PBEsol on r²SCAN+rVV10 geometries gives BaTiO₃ (perovskite, 8 f.u.) with Sc-for-Ti substitution (×1) and interstitial H (×1) (minimum-energy configuration among those sampled, fully optimized, P1 symmetry, a ≤ b ≤ c in pseudocubic notation) (remark: not checked against measurements) an average BEC of Sc along a of 5.00 e, a mean Born effective charge Z*bb of Sc of 5.19 e, a mean scandium Born dynamical charge along c of 5.08 e, an average BEC of O along a of -2.97 e, a mean Born effective charge Z*bb of O of -2.88 e and a mean oxygen Born dynamical charge along c of -2.78 e.